DFT results

| formula | case | method | remark | shortest bond from adsorbate Mo to surface Co [Å] |
|---|---|---|---|---|
| Mo(NtBu)2(NMe2)2 adsorbed on bare Co(0001) | coverage 0.68 per nm², intact | vdW-DF2 | partly dissociated, with a bond stretched by over 18% | 2.38 |